{"formula": "clean monoclinic ZrO2(-111) surface", "case": "surface Zr atom (bonded to 6 O, and to O of the adsorbate; 1.3 Å below the adsorbate-free surface's top heavy atom) beside intact adsorbed iPrOH, coverage 0.75 per nm²", "xc": "PBEsol ΔSCF on r2SCAN+rVV10 geometries", "remark": "its lab check passed, but had no case like this; its calibration, in a metal, may not carry over; less sure for a transition metal in a compound", "Zr 3d5/2 core-electron binding energy (CEBE) from the adsorbate-free substrate's vacuum level on a scale anchored to one measured line [eV]": 186.45}